Crystal, Symmetry, Case, Theory, Remark, log10 of the chlorine solubility (atoms per host atom) at 100 °C, log10 of the chlorine solubility (atoms per host atom) at 400 °C, log10 of the chlorine solubility (atoms per host atom) at 800 °C
PtAl2, Fm-3m, "interstitial Cl, Cl takes a site of Pt and pushes that atom out, under 1 bar each of HCl and H2, if no compound forms", PBEsol on rescaled r2SCAN geometries, "not checked against measurements; the lowest interstitial has a host atom off its site, which may take a high barrier to reach; in the undisturbed crystal it would dissolve less, bind to vacancies much more strongly and perhaps move faster", -20.2, -12.9, -9.4
TiSi2, Cmcm, "interstitial Cl, under 1 bar each of HCl and H2, if no compound forms", RPBE on rescaled r2SCAN geometries, not checked against measurements, -98.3, -57.0, -37.8